CsPbF3 (space group R3m) by r²SCAN+rVV10 → volumetric mass density 6.04 g/cm³, E_compound − E_competing phases 17 meV per atom, E_coh per atom 4.04 eV per atom [experiment: CsPbF3 (Pm-3m): density 6 g/cm³]